DFT results

Task: estimate the GGA-PBEsol result for the (010) surface of Al₃PAs₂ (Imm2) (17.9 Å thick).
Answer: specific surface energy 0.8 J m-2

Q: What does r2SCAN+SOC give for the (110) surface of intermetallic IrPdCuGa (F4̄3m) (10.6 Å thick) (remark: doubtful: it includes the strain energy of another functional's geometry)?
A: The specific surface energy is 1.8 J m-2.

Task: estimate the GGA-PBEsol result for the (110) surface of NaLiZnSe2 (C2/m) (7.6 Å film).
Answer: specific surface energy 0.5 J m-2

Q: What does GGA-PBEsol give for the (110) surface of half-Heusler TiRhSb (F-43m) (8.6 Å film)?
A: The specific surface energy is 1.8 J m-2.

Q: What does r²SCAN give for the (100) surface of KBiO2 (C2/c) (9.6 Å film)?
A: The specific surface energy is 0.5 J m-2.

Task: estimate the SCAN+rVV10 result for the (110) surface of niobium molybdenum germanide (NbMoGe₄) (C2/m) (9.3 Å thick) (remark: doubtful: it includes the strain energy of another functional's geometry).
Answer: specific surface energy 2.0 J m-2

Task: estimate the HSE result for the (101̄0) surface of Mg₃N₂ (trimagnesium dinitride) (P6₃/mmc) (12.0 Å thick).
Answer: specific surface energy 1.4 J m-2

Task: estimate the PET-OMat-S (machine-learned potential) result for the (0001) surface of intermetallic La₂Pd₆Al (R3̄m) (5.8 Å thick).
Answer: specific surface energy 0.8 J m-2

Task: estimate the SG4 result for the (100) surface of tantalum niobium carbide (TaNb₂C₃) (P4/nmm) (4.7 Å thick) (remark: doubtful: it includes the strain energy of another functional's geometry).
Answer: specific surface energy 3.7 J m-2

Task: estimate the r²SCAN result for the (010) surface of intermetallic Ca₂PdCuAl₄ (Amm2) (8.3 Å thick).
Answer: specific surface energy 1.3 J m-2

Q: What does HSE give for the (010) surface of intermetallic CaNiAl (Pbcm) (3.7 Å thick) (remark: doubtful: it includes the strain energy of another functional's geometry)?
A: The specific surface energy is 1.3 J m-2.

Task: estimate the HISS result for the (001) surface of cobalt vanadium oxide (CoVO₄) (C2/m) (17.8 Å thick) (remark: doubtful: it includes the strain energy of another functional's geometry).
Answer: specific surface energy 1.0 J m-2

Task: estimate the r2SCAN+D3(BJ)-ATM result for the (110) surface of intermetallic Rh₃Cu₇ (C2/m) (14.1 Å thick).
Answer: specific surface energy 2.3 J m-2

Q: What does r²SCAN give for the (0001) surface of lanthanum palladium phosphide (La₂Pd₆P) (R3̄m) (5.7 Å thick)?
A: The specific surface energy is 1.0 J m-2.

Q: What does r²SCAN give for the (101̄1) surface of intermetallic W₇Co₆ (R3̄m) (8.1 Å thick)?
A: The specific surface energy is 3.6 J m-2.

Task: estimate the vdW-DF3-opt1 result for the (001) surface of Ba2Si (Pnma) (5.0 Å film).
Answer: specific surface energy 0.4 J m-2

Task: estimate the HSE result for the (110) surface of intermetallic NbW₂Mo (F4̄3m) (6.7 Å thick) (remark: doubtful: it includes the strain energy of another functional's geometry).
Answer: specific surface energy 3.5 J m-2

Task: estimate the MACE-MPA-0 (machine-learned potential) result for the (100) surface of CaAgAsO₄ (I4̄) (5.6 Å thick).
Answer: specific surface energy 0.4 J m-2

Q: What does r2SCAN+SOC give for the (010) surface of ZrTi4Ir (C2/m) (4.5 Å film) (remark: doubtful: it includes the strain energy of another functional's geometry)?
A: The specific surface energy is 1.9 J m-2.

Task: estimate the SevenNet-0 (machine-learned potential) result for the (110) surface of intermetallic Sr₄ZnIn (P4/mmm) (5.6 Å thick).
Answer: specific surface energy 0.2 J m-2

Q: What does GGA-PBEsol give for the (110) surface of PdNiSb (F-43m) (10.4 Å film)?
A: The specific surface energy is 1.3 J m-2.

Task: estimate the r2SCAN+SOC result for the (101) surface of Cu₂SiSe₄ (I4̄2m) (18.9 Å thick) (remark: doubtful: it includes the strain energy of another functional's geometry).
Answer: specific surface energy 0.3 J m-2

Task: estimate the PET-OMAD-S (machine-learned potential) result for the (001) surface of body-centered cubic elemental tantalum (14.8 Å thick).
Answer: specific surface energy 2.8 J m-2
When Ta (bcc, Im-3m) is measured, the mean surface energy is 2.8 J/m².

Task: estimate the PET-OMAD-S (machine-learned potential) result for the (010) surface of intermetallic Ca₂AuGa (Amm2) (8.2 Å thick).
Answer: specific surface energy 0.7 J m-2

Q: What does HSE give for the (100) surface of intermetallic CePdAl₃ (I4mm) (8.5 Å thick) (remark: doubtful: it includes the strain energy of another functional's geometry)?
A: The specific surface energy is 1.5 J m-2.

Q: What does PET-OMAD-S (machine-learned potential) give for the (100) surface of CaIrB (C2/m) (10.5 Å film)?
A: The specific surface energy is 1.9 J m-2.

Q: What does r²SCAN give for the (010) surface of CuInS₂ (copper indium disulfide) (Pna2₁) (3.9 Å thick)?
A: The specific surface energy is 0.5 J m-2.

Task: estimate the HISS result for the (110) surface of TaW2Mo8 (C2/m) (12.4 Å film) (remark: doubtful: it includes the strain energy of another functional's geometry).
Answer: specific surface energy 3.9 J m-2

Task: estimate the PET-OMAD-S (machine-learned potential) result for the (010) surface of Cs₂CaClI₃ (Immm) (12.1 Å thick).
Answer: specific surface energy 0.1 J m-2

Task: estimate the MS-PBEl result for the (0001) surface of platinum silver telluride (Pt₂AgTe₃) (P3̄m1) (15.5 Å thick) (remark: doubtful: it includes the strain energy of another functional's geometry).
Answer: specific surface energy 0.1 J m-2

Task: estimate the HSE result for the (112̄0) surface of francium lutetium sulfide (FrLuS₂) (R3̄m) (7.9 Å thick).
Answer: specific surface energy 0.4 J m-2

Q: What does r²SCAN give for the (010) surface of Y5HfN6 (C2/m) (5.1 Å film)?
A: The specific surface energy is 2.5 J m-2.